- Bi2 Ca1 Zn2 (space group P-3m1), (10-11) slab, 3.5 Å slab: HSE06 valence band maximum below the vacuum level 4.34 eV
- Cd2 S2 Se1 Sn1 (space group P3m1), (11-20) slab, 4.0 Å slab: SOGGA valence band maximum below the vacuum level 5.48 eV